DFT results

HSE06 gives the Al_i⁰ defect in GaAl7N7As (Pm, no. 6) (32-site supercell, all Δμ = 0 relative to the elemental phases) (remark: doubtful: it includes the strain energy of another functional's geometry) a formation energy of 5.43 eV.